Calculated properties

Within RPBE at r2SCAN's lattice, an O–B defect pair (O(N)–B(Si)) in beta-Si3N4 (defect charge 0, Cs point symmetry) is found to have a mean B–N distance (defect B to 3 N neighbours) of 1.493 Å and a mean O–Si distance (defect O to 2 Si neighbours) of 1.658 Å.